First-principles data

Calculations on Si2GeO6 [C2] with SevenNet-0+D3(BJ) (machine-learned potential) yield a mixing enthalpy with respect to P3221 SiO₂ and P3221 GeO₂ of 12.87 meV/atom.